First-principles data

Fe$_2$NbTi$_3$ [P4/mmm] was studied in PBEsol (remark: without LO-TO splitting), where its highest optical phonon frequency at Γ equals 346 cm-1. Within HSE06, TaPt$_2$S$_6$ [C2/m] (remark: doubtful: it includes the strain energy of another functional's geometry) is found to have a formation energy per atom of -0.56 eV/atom.